Computed values

At the DFT-PBEsol level, TiCu3 (Pm-3m) shows a density of states within about 0.4 eV of the Fermi level of 1.351 states/eV per atom, a spin polarisation near the Fermi level of 13.14 % and a largest spin moment on one atom of 0.527 μB.
According to TM, V_W^0 (site 2 of 2) in W4Mo3 (#12) (28-atom cell) has a density of states within about 0.4 eV of the Fermi level of 0.561 states/eV per atom.